Calculated properties

Formula	Symmetry	Functional	Remark	Result
a-AlErO3/GaN	-	r2SCAN with hybrid band edges	a learned potential made the glass; 4f levels left out	valence-band offset ΔE_v (barrier for holes from GaN into AlErO3) 1.16 eV
P63/mmc Zr2InN(0001) on R-3m BaSiF6(11-20)	-	r2SCAN+rVV10	this method failed a lab check: work of separation	work of separation 0.612 J m⁻²
hexagonal AlN(10-10) covered by hexagonal LiO(10-10)	-	r2SCAN+rVV10	-	work of separation 1.16 J m⁻²; shortest interfacial contact distance 1.85 Å; interface dipole potential step ΔV -2.31 eV
cubic KZnF3(100) covered by tetragonal TiGa3(001)	-	r2SCAN+rVV10	-	shortest interfacial contact distance 2.14 Å; interface dipole potential step ΔV 0.387 eV
cubic ZnS(110) covered by hexagonal Be(10-10)	-	r2SCAN+rVV10	-	shortest interfacial contact distance 2.09 Å; interface dipole potential step ΔV -0.170 eV
tetragonal Ti5Si4(001) covered by face-centered cubic Al(111)	-	r2SCAN+rVV10	-	work of separation 2.82 J m⁻²; shortest interfacial contact distance 2.46 Å; contact potential difference V_CPD -0.00648 eV
bilayer with CdPSe3 on top of GaS	-	HSE06 with r2SCAN's spin-orbit shift	-	calculated bandgap of GaS 3.30 eV; calculated bandgap of CdPSe3 2.37 eV
cubic GaSb(110) on top of tetragonal LaCuOSe(100)	-	r2SCAN+rVV10 with HSE06 band edges	-	band offset VBM(GaSb) − VBM(LaCuOSe) 0.646 eV; band offset CBM(GaSb) − CBM(LaCuOSe) -1.36 eV
Fd-3m LuIr2(110) on Fm-3m Al(111)	-	r2SCAN+rVV10	-	work of separation 4.26 J m⁻²; shortest interfacial contact distance 2.36 Å; contact potential difference V_CPD 0.677 eV
tetragonal CdSiAs2(101) on top of cubic BaZrO3(110)	-	r2SCAN+rVV10 with HSE06 band edges	-	band offset VBM(CdSiAs2) − VBM(BaZrO3) 2.36 eV; band offset CBM(CdSiAs2) − CBM(BaZrO3) -0.863 eV
tetragonal CuBSe2(103) on top of hexagonal AlN(10-10)	-	r2SCAN+rVV10 with HSE06 band edges	-	band offset VBM(CuBSe2) − VBM(AlN) 1.66 eV; band offset CBM(CuBSe2) − CBM(AlN) -1.64 eV
P-6m2 WN(0001) on Fm-3m Pd(111)	-	r2SCAN+rVV10	-	work of separation 6.17 J m⁻²; shortest interfacial contact distance 2.70 Å; contact potential difference V_CPD 0.139 eV
Y3Ge5/Ge(110) metal-semiconductor junction	-	r2SCAN with HSE06 band edges	-	φ_Bn 0.693 eV; φ_Bp -0.0399 eV
Mn4FeGe3	P-31m	r2SCAN+rVV10	-	DFT (r2SCAN+rVV10) work of adhesion to the zinc (0001) surface 1.82 J m⁻²
bilayer with TiNBr on top of MoS2	-	r2SCAN+rVV10 with HSE06 band edges	-	band offset CBM(TiNBr) − CBM(MoS2) -1.21 eV
Fd-3m C(110) on Pmc21 ScAlN2(110) [wurtzite (10-10)], fit 2	-	r2SCAN+rVV10 with HSE06 band edges	-	band offset VBM(C) − VBM(ScAlN2) 1.23 eV; band offset CBM(C) − CBM(ScAlN2) 2.32 eV